First-principles data

formula  symmetry  case  method  mean-field Néel temperature by linear response [K]
tetragonal BaSrMn4P4  P4/mmm  transition: Néel  PBE+U linear response, mean field  963
cubic Ba4Fe6O13  I-43m  -  r2SCAN linear response, mean field  1532
CoICl  I212121  transition: Néel  r2SCAN linear response, mean field  132
tetragonal FeVF6  P4/mmm  -  r2SCAN linear response, mean field  491